First-principles data

Compound & Case & Functional & Remark & Difference in gas-referenced transition-state energy between the covered and clean surfaces (covered − clean) [eV] \\
\hline
the reaction Ru(dmbd)(CO)3* → Ru(CO)3* + dmbd* on Ru(10-15) precovered with 5.9 NH per nm² & 1.69 nm² cell, dmbd: 2,3-dimethylbutadiene & optB88-vdW//rev-vdW-DF2 & the same calculation in rev-vdW-DF2 missed its lab check on clean surfaces' barriers; the layer rearranges into a higher form than its reference, and a lower one may exist; the search may have missed a lower arrangement of the layer; the clean surface was searched harder than the layer & 1.77 \\